## amorphous InGaZnO4 (cooled at 270 K/ps), In atom (bonded to 6 O; 3.90 Å from the defect) at interstitial H (charge -1; as H on metal; nearest metals Ga at 1.7 Å, Zn at 1.8 Å, Zn at 2.6 Å, In at 3.0 Å and Ga at 3.1 Å)
LAK on r2SCAN geometries results
remark: such values missed their lab check, which had only other elements; a learned potential made the glass; usually not the lowest form at this charge
quadrupole coupling C_Q of ¹¹⁵In: 191 MHz